Simulation summary

- tetragonal LaY2Cu (P4mm): HSE12s lowest zone-center optical phonon frequency (negative if imaginary) 69.56 1/cm
- orthorhombic Rh2Ni3 (Immm), (100) in-plane biaxial strain of -1.5%, no out-of-plane cell relaxation: r2SCAN nearest-neighbor distance averaged over all atoms 2.498 Å, shortest Ni nearest-neighbour distance 2.488 Å, maximum first-shell bond length around nickel 2.606 Å
- hexagonal LaPdSi (P-6m2): HSE06 calculated VBM–CBM gap 0.0 eV
- rhombohedral IrCu (R-3m): optB88-vdW electronic density of states near the Fermi level (within about 0.2 eV) 1.228 states/eV per atom, average electron speed at the Fermi level 3.554 10⁵ m/s, unscreened plasma energy averaged over polarisation directions 6.799 eV, intraband plasma frequency ω_p (E ∥ ab) 7.452 eV, c-axis Drude plasma frequency 5.253 eV, bulk resistivity × MFP, directional mean 5.522 10⁻¹⁶ Ω m²
- orthorhombic LaGaSe2 (Pmc21): HISS calculated VBM–CBM gap 1.2 eV
- rhombohedral Lu2YBiO6 (R3): MACE-MPA-0+D3(BJ) (machine-learned potential) cell volume per atom 14 Å³/atom
- triclinic LuO2 (P-1), using the LaO2 cell parameters: PET-MAD-S 1.6 (machine-learned potential) (remark: doubtful: a control may not isolate what it is meant to, or may not be quite as described; without LO-TO splitting) ω_max(Γ) 1012 1/cm
- Ni3Sn-type LaAl3 (P63/mmc): PET-OMat-S (machine-learned potential) cell volume per atom 22 Å³/atom
- tetragonal ScCoFeGe2 (I-4m2), under biaxial strain of -2.25% in the (001) plane: PBEsol (remark: without LO-TO splitting) ω_max(Γ) 349 1/cm
- orthorhombic SrCaIr4Ge4 (Cmmm): HSE06 lowest zone-center optical phonon frequency (negative if imaginary) 81.32 1/cm
- monoclinic Rb2CdZn2O4 (C2/m): PBEsol calculated VBM–CBM gap 1.2 eV
- Cu10CoNi (I4/mmm), on the lattice of Ir10CoNi: r2SCAN nearest-neighbor distance averaged over all atoms 2.666 Å, Cu-site bond length averaged over the 12 nearest neighbours 2.688 Å
- Ag3PS4 (P-43m): PET-OMAD-S (machine-learned potential) (remark: without LO-TO splitting) ω_max(Γ) 471 1/cm
- trigonal KCaBiI6 (P312), under biaxial strain of +0.8% in the (0001) plane: PBEsol lowest zone-center optical phonon frequency (negative if imaginary) 13.37 1/cm, mean electronic dielectric constant ε_∞ 4.246, orientationally averaged refractive index in the long-wavelength limit 2.061, linear birefringence (e-ray index minus o-ray index) -0.125
- Ni5SbTe2 (I4/mmm), at 2 GPa: r2SCAN+rVV10 ΔV/V_0 -3.501 %
- monoclinic Na2YBiO4 (P2/m), at 7.5 GPa: rev-vdW-DF2 cell volume per atom 13 Å³/atom
- tetragonal Au5InSb (P4/mmm): r2SCAN+rVV10 ΔH_f 0.0 eV/atom
- orthorhombic TiPTe (Immm): WC electronic density of states near the Fermi level (within about 0.2 eV) 0.123 states/eV per atom
- monoclinic Cd3PbSn2Se4Te2 (C2): r2SCAN cell volume per atom 27 Å³/atom
- monoclinic CaRuCdH6 (Cm), using the BaRuCdH6 cell parameters: PBEsol low-frequency dielectric constant 17
- monoclinic BaSiP2O8 (C2/m), uniaxially strained by -2% along [010]: HSE06 calculated VBM–CBM gap 7.3 eV
- orthorhombic Ir2Co5NiGe4 (Fmm2): HSE06 (remark: doubtful: the cell isn't fully relaxed) cell volume per atom 13 Å³/atom
- trigonal Sn5Si2C (P3m1), at 4 GPa: GFN1-xTB (tight binding) (remark: without LO-TO splitting) ω_max(Γ) 800 1/cm
- tetragonal MgZnSSe (P-4m2), under biaxial strain of +1% in the (001) plane: PBEsol cell volume per atom 23 Å³/atom